Computed values

Cu2MoSe4 (I-42m) / optPBE-vdW / m_h* (harmonic average over directions): 0.719 mₑ
xenotime-type ScAsO4 / r2SCAN / m_h* (harmonic average over directions): 2.600 mₑ / G_Hill: 77.34 GPa / E_VRH: 200.3 GPa / c11: 272.8 GPa / c12: 60.37 GPa / c13: 116.7 GPa